{"compound": "MnFeO3", "space_group": "R3", "method": "r2SCAN+U", "volume [Å³/atom]": 10.1}